First-principles data

Calculations on gaseous InMe(iPr) (name: isopropyl(methyl)indium) with binary-encounter-Bethe (BEB) theory on Hartree-Fock orbitals with an ωB97M-V threshold (remark: not checked against measurements) yield a maximum total electron-impact ionization cross section of 15.9 Å² and an electron impact energy at maximum σ_ion of 72 eV.
Calculations on gaseous AlMe2(CH2tBu) (name: dimethyl(neopentyl)aluminium) with binary-encounter-Bethe (BEB) theory on Hartree-Fock orbitals with an ωB97M-V threshold (remark: not checked against measurements) yield a maximum total electron-impact ionization cross section of 22.4 Å² and an electron impact energy at maximum σ_ion of 72 eV.
With binary-encounter-Bethe (BEB) theory on Hartree-Fock orbitals with an ωB97M-V threshold, we obtain for gaseous SiMe3(CH2Ph) (name: (benzyl)trimethylsilane) (remark: not checked against measurements) a maximum total electron-impact ionization cross section of 26.9 Å² and an electron impact energy at maximum σ_ion of 72 eV.
With binary-encounter-Bethe (BEB) theory on Hartree-Fock orbitals with an ωB97M-V threshold, we obtain for gaseous SbHF2 (name: difluorohydridoantimony) (remark: not checked against measurements) a maximum total electron-impact ionization cross section of 5.77 Å² and an electron impact energy at maximum σ_ion of 90 eV.
With binary-encounter-Bethe (BEB) theory on Hartree-Fock orbitals with an ωB97M-V threshold, we obtain for gaseous SnF2Br2 (name: dibromodifluorotin) (remark: not checked against measurements) a maximum total electron-impact ionization cross section of 11.4 Å² and an electron impact energy at maximum σ_ion of 78 eV.
Calculations on gaseous SnHMe (name: hydrido(methyl)tin) with binary-encounter-Bethe (BEB) theory on Hartree-Fock orbitals with an ωB97M-V threshold (remark: not checked against measurements) yield a maximum total electron-impact ionization cross section of 8.24 Å² and an electron impact energy at maximum σ_ion of 56 eV.
Calculations on gaseous Ta(O)H (name: hydridooxotantalum) with binary-encounter-Bethe (BEB) theory on Hartree-Fock orbitals with an ωB97M-V threshold (remark: not checked against measurements; Hartree-Fock's electronic state may differ from DFT's; a ground state's spin is unsure) yield a maximum total electron-impact ionization cross section of 6.91 Å² and an electron impact energy at maximum σ_ion of 70 eV.
With binary-encounter-Bethe (BEB) theory on Hartree-Fock orbitals with an ωB97M-V threshold, we obtain for gaseous GaI2 (name: gallium diiodide) (remark: not checked against measurements) a maximum total electron-impact ionization cross section of 13.5 Å² and an electron impact energy at maximum σ_ion of 55 eV.